First-principles data

Within HSE, orthorhombic AuLaSe2 (space group Pnnm, No. 58) ((010)-plane biaxial strain: -4.5%) is found to have a cell length a of 6.294 angstrom, a cell length b of 8.039 angstrom, a c-axis lattice parameter of 4.406 angstrom, a mass per unit volume of 7.356 g/cc, a ⟨dNN⟩ of 2.577 angstrom and a smallest first-neighbour distance of lanthanum of 2.997 angstrom.